DFT results

Compound  Space group  System  Method  Remark  Result
hexacoordinate site on the (100) face of ScF₃  -  top Sc atom (originally bonded to 6 F) carrying 3 NMe2 (the surface has 3 F fewer), 1.62 nm² cell  r2SCAN+rVV10  a state may be metastable  Bader atomic charge of Sc 2.08 e; Σq_Bader over the ligands -1.72 e; outward relaxation of the Sc atom 1.79 Å; shortest Sc–surface bond length 2.07 Å; number of bonds anchoring the scandium atom to the surface that remain 1
ordered In₀.₂₅Al₀.₇₅As  No. 215  Sc_In, an ordered alloy  r2SCAN  -  Q_Bader(Sc), q = 0 1.69 e